OH-terminated α-cristobalite SiO₂(101) bearing 4.9 single Si–OH groups per square nanometer, C atom (in C9H17N2O3Ti; bonded to 3 H and N; one of 4 alike) of the adsorbed product of the step O-Ti(C5H5)(NMe2)2* + O3 → O-Ti(NMe2)2(C5H5O3)* (earlier: TiCp(NMe2)3 binds at O-H and loses NMe2 as HNMe2), θ = 0.61 nm⁻²
functional: HSE06 ΔSCF on r2SCAN+rVV10 geometries
remark: its lab check passed, but had no case like this; the product may have lower forms
C 1s core-level binding energy (CLBE, from the surface's pre-adsorption vacuum level, aligned to one measured peak): 291.30 eV

bare Mo(110), C atom (bonded to O and 2 C; one of 2 alike) of intact adsorbed Ru(acac)3, coverage 0.65 per nm²
functional: PBEsol ΔSCF on r2SCAN+rVV10 geometries
remark: its lab check passed, but had no case like this; partly dissociated, with a bond stretched by over 18%; at best metastable, as a reacted form is lower; a charge-transfer final state, so the main line may lie higher
C 1s core-level binding energy relative to EF (calibrated against one experimental peak): 285.99 eV

(-111)-oriented monoclinic ZrO₂ after surface hydroxylation (4.5 × 10¹⁴ OH/cm² in bridging sites), C atom (bonded to 2 H and 2 C) of intact adsorbed (3-aminopropyl)triethoxysilane, θ = 0.75 nm⁻²
functional: HSE06 ΔSCF on r2SCAN+rVV10 geometries
remark: its lab check passed, but had no case like this; a bond of the surface opens
C 1s core-level binding energy (CLBE, from the surface's pre-adsorption vacuum level, aligned to one measured peak): 290.20 eV

surface-fluorinated monoclinic HfO₂(001) bearing 7.6 bridging fluorine atoms per square nanometer, C atom (bonded to 2 O and C) of intact adsorbed acetic acid, θ = 0.95 nm⁻²
functional: HSE06 ΔSCF on r2SCAN+rVV10 geometries
remark: its lab check passed, but had no case like this; one of several forms of this termination; the surface is metastable, as it has a lower form; less sure, as electrons probably drifted into a level that the hole pulls down
C 1s core-level binding energy (CLBE, from the surface's pre-adsorption vacuum level, aligned to one measured peak): 295.60 eV

TiN(111) with a complete NH monolayer at the would-be N positions, C atom (in C9H21O3Ti; bonded to 3 H and C; one of 6 alike) of the adsorbed product of the step N-H* + Ti(OiPr)4 → N-Ti(OiPr)3* + iPrOH, θ = 1.08 nm⁻²
functional: PBEsol ΔSCF on r2SCAN+rVV10 geometries
remark: its lab check passed, but had no case like this; an idealized termination; the product may have lower forms; the hole is probably overscreened in this small cell
C 1s core-level binding energy relative to EF (calibrated against one experimental peak): 286.15 eV

La₂O₃(0001) (hexagonal phase, clean surface), C atom (bonded to O and Mo, and to La of the surface) of intact adsorbed Mo(CO)6, θ = 0.83 nm⁻²
functional: r2SCAN ΔSCF on r2SCAN+rVV10 geometries
remark: its lab check passed, but had no case like this; a bond of the surface opens; a little less sure, as it converged slowly
C 1s core-level binding energy (CLBE, from the surface's pre-adsorption vacuum level, aligned to one measured peak): 290.93 eV

uncovered (110) face of copper, C atom (in C6H5CoO; bonded to H, 2 C and Co, and to Cu of the surface; one of 2 alike) of the adsorbed product of the step CoCp(CO)2 → Co(C5H5)(CO)* + CO*, θ = 0.93 nm⁻²
functional: r2SCAN ΔSCF on r2SCAN+rVV10 geometries
remark: its lab check passed, but had no case like this; the product may have lower forms
C 1s core-level binding energy relative to EF (calibrated against one experimental peak): 284.65 eV

hydroxylated anatase TiO₂(001) slab with 4.7 terminally bound OH per nm² of surface, C atom (in C11H18OTi; bonded to 3 H and O) of the adsorbed product of the step O-H* + O-Ti(C5Me5)(OMe)2* → (O)2Ti(C5Me5)(OMe)* + MeOH (earlier: Ti(C5Me5)(OMe)3 binds at O-H and loses OMe as MeOH), θ = 0.78 nm⁻²
functional: PBEsol ΔSCF on r2SCAN+rVV10 geometries
remark: its lab check passed, but had no case like this; the real surface's full reconstruction is left out; the product may have lower forms
C 1s core-level binding energy (CLBE, from the surface's pre-adsorption vacuum level, aligned to one measured peak): 291.71 eV

non-crystalline Ta₂O₅ carrying 4.7 OH per nm² of surface, C atom (in C2H6AlO; bonded to 2 H, C and Al) of the adsorbed product of the step O-AlEt2* + H2O → O-AlEt(OH)* + C2H6 (earlier: AlEt3 monomer binds at O-H and loses Et as C2H6), θ = 0.79 nm⁻²
functional: PBEsol ΔSCF on r2SCAN+rVV10 geometries
remark: its lab check passed, but had no case like this; one small patch, and a learned potential made the glass; the surface is metastable, as it has a lower form; the product may have lower forms
C 1s core-level binding energy (CLBE, from the surface's pre-adsorption vacuum level, aligned to one measured peak): 287.77 eV

uncovered (111) face of aluminum, C atom (in C5O5W; bonded to O and W; one of 5 alike) of the adsorbed product of the step W(CO)6 → W(CO)5* + CO*, θ = 0.91 nm⁻²
functional: r2SCAN ΔSCF on r2SCAN+rVV10 geometries
remark: its lab check passed, but had no case like this; the product may have lower forms
C 1s core-level binding energy relative to EF (calibrated against one experimental peak): 286.24 eV

clean β-Si₃N₄(0001) surface, C atom (in C6H17N2Si; bonded to 3 H and Si) of reacted SiMe2(NMe2)2 (split into C6H17N2Si (on N and Si) and H (on N)), θ = 0.67 nm⁻²
functional: HSE06 ΔSCF on r2SCAN+rVV10 geometries
remark: its lab check passed, but had no case like this; the surface is metastable, as it has a lower form; other products may be lower
C 1s core-level binding energy (CLBE, from the surface's pre-adsorption vacuum level, aligned to one measured peak): 289.99 eV

clean β-Ga₂O₃(010) surface, C atom (in C2H6Ga; bonded to 3 H and Ga; C-Ga 1.97 Å) of reacted GaMe3 (split into C2H6Ga (on O) and CH3 (on Ga)), θ = 0.73 nm⁻²
functional: PBEsol ΔSCF on r2SCAN+rVV10 geometries
remark: its lab check passed, but had no case like this; the surface is metastable, as it has a lower form; other products may be lower
C 1s core-level binding energy (CLBE, from the surface's pre-adsorption vacuum level, aligned to one measured peak): 289.95 eV

uncovered (0001) face of ruthenium, C atom (bonded to H, 2 C and Hf; one of 6 alike) of intact adsorbed HfCp2Me2, θ = 0.99 nm⁻²
functional: r2SCAN ΔSCF on r2SCAN+rVV10 geometries
remark: its lab check passed, but had no case like this; partly dissociated, with a bond stretched by over 18%
C 1s core-level binding energy relative to EF (calibrated against one experimental peak): 284.56 eV

(2×1)-reconstructed Si₀.₅Ge₀.₅(100) with each dimer atom capped by a single H, C atom (in C2H5Zn; bonded to 3 H and C) of the adsorbed product of the step Si-H* + ZnEt2 → Si-ZnEt* + C2H6, θ = 0.82 nm⁻²
functional: PBEsol ΔSCF on r2SCAN+rVV10 geometries
remark: its lab check passed, but had no case like this; one random arrangement of the alloy; the product may have lower forms
C 1s core-level binding energy (CLBE, from the surface's pre-adsorption vacuum level, aligned to one measured peak): 289.26 eV

OH/H-terminated Si(100)-(2×1) (one of each per dimer, all OH on the same side of the dimer row), C atom (in a molecule with no bond to the surface; bonded to 3 H and C) of intact adsorbed BuNH2, θ = 0.85 nm⁻²
functional: HSE06 ΔSCF on r2SCAN+rVV10 geometries
remark: the surface is metastable, as it has a lower form
C 1s core-level binding energy (CLBE, from the surface's pre-adsorption vacuum level, aligned to one measured peak): 289.49 eV

hydroxylated bixbyite Y2O3(111), with 3.1 bridging OH per nm², C atom (in C5H7O2; bonded to H and 2 C) of reacted acetylacetone (enol) (split into C5H7O2 (on Y) and H (on O)), coverage 0.52 per nm²
functional: HSE06 ΔSCF on r2SCAN+rVV10 geometries
remark: its lab check passed, but had no case like this; other products may be lower
C 1s core-level binding energy (CLBE, from the surface's pre-adsorption vacuum level, aligned to one measured peak): 288.60 eV